Simulation summary

| Compound | Space group | System | Method | Remark | Result |
|---|---|---|---|---|---|
| zinc-blende GaSb | F4̄3m | complex of a Si-on-Sb substitution and a Te-on-Sb substitution, ground-state structure at each charge state q | DFT-HSE06 | not checked against measurements | V_rel (q = 0) -11.3 Å^3; strain derivative of the formation energy in charge state 0 under tensile biaxial strain in the (001) plane 44 meV/%; rate of change of the formation energy with uniaxial-stress tensile strain along [110], q = 0, lowest value over orientations 20 meV/%; highest slope of formation energy vs. tensile strain among defect orientations, uniaxial stress along [110], charge 0 23 meV/% |
| β-Si3N4(0001) with 6.0 OH and 6.0 NH per nm² | - | Cl atom (bonded to B; one of 2 alike) of intact adsorbed BCl3, coverage 0.67 per nm² | HSE06 ΔSCF on r2SCAN+rVV10 geometries | its lab check passed, but had no case like this; the surface is metastable, as it has a lower form; a bond of the surface opens | Cl 2p3/2 core ionization energy (relative to the vacuum level of the surface with no adsorbate, calibrated using one experimental peak) 204.12 eV |
| Si(100) 2×1 with both atoms of every dimer bearing one Br | - | etch step (*Si)2(*SiBr)SiBr + F(g) → (*Si)2SiBrF + *SiBr• (F• breaking the Si-Si dimer bond), surface unit cell of 1.18 nm² | r2SCAN+rVV10 | this method missed its lab check on barriers; a barrierless path may exist; a lower path may exist; its electronic state is in doubt; other bonds change too; semilocal DFT tends to lower or remove radicals' barriers; the etchant has already bound at the start; the path was followed in a higher electronic state; the saddle covers only part of the step; the saddle may be that of another motion | reverse barrier 0.56 eV |
| HfZrO₄ | Pc | N-on-O substitution, on the O sublattice with 2 Hf and 1 Zr neighbours, average bond length 2.11 Å, total magnetization 1 μB for q = +2 and 0 μB for q = +1, in a metastable structure at q = +2 | DFT-HSE06 | - | ε(+2/+1) − E_v 1.62 eV; E_c − ε(+2/+1) 4.00 eV |